initially clean Si(111)-(2×2) adatom–rest-atom surface after adsorption of 5.2 F atoms per nm² (lateral cell area of 1.53 nm²) was studied in r²SCAN+rVV10 (remark: a rebuilt layer, which a real surface needn't reach), where its pre-modification mean Bader charge of surface Si that becomes bonded to 1 added F equals 0.12 e, its avg. Bader partial charge, surface Si carrying 1 added F, after modification equals 0.90 e, its d_bb(Si–Si), mean over intact back bonds, before modification, surface Si bonded to 1 added F equals 2.406 Å and its avg. Si-Si back bond length, modified surface, intact bonds, surface Si with 1 added F equals 2.413 Å.
Within r²SCAN+rVV10, initially bare bixbyite Y2O3(111), after adsorbing 9.3 HCl per nm² (1.94 nm² cell) (remark: a rebuilt layer, which a real surface needn't reach) is found to have a pre-modification mean Bader charge of surface Y that becomes bonded to 3 added Cl of 2.19 e, an avg. Bader partial charge, surface Y carrying 3 added Cl, after modification of 2.20 e, a pre-modification average Y–O back-bond distance (bonds that remain unbroken) at surface Y sites that bind 3 added Cl of 2.255 Å and a mean Y–O back-bond length after modification, intact back bonds of surface Y bonded to 3 added Cl of 2.274 Å.
Within r²SCAN+rVV10, diamond(111), with one H on each top C atom, after replacing 18.3 H per nm² by F (lateral cell area of 0.88 nm²) is found to have a pre-modification mean Bader charge of surface C that becomes bonded to 1 added F of 0.02 e, an avg. Bader partial charge, surface C carrying 1 added F, after modification of 0.64 e, a d_bb(C–C), mean over intact back bonds, before modification, surface C bonded to 1 added F of 1.532 Å and an avg. C-C back bond length, modified surface, intact bonds, surface C with 1 added F of 1.537 Å.
Within r²SCAN+rVV10, the 4H-SiC(0001) slab whose top Si atoms each carry one H, after adsorbing 4.1 HF per nm² (lateral cell area of 0.98 nm²) (remark: a rebuilt layer, which a real surface needn't reach; on the hexagonally stacked one of this polytype's two terraces) is found to have a Bader charge before modification (mean), lifted surface Si bonded to 2 added F of 2.87 e, a mean Bader charge after the modification, lifted surface Si bonded to 2 F of the added atoms of 3.14 e, a mean bond length before surface treatment for the retained back bonds to carbon of a lifted surface silicon atom binding 2 added F of 1.879 Å and a d_avg of uncleaved silicon–carbon back bonds once the surface is modified (lifted surface Si carrying 2 added F) of 1.850 Å.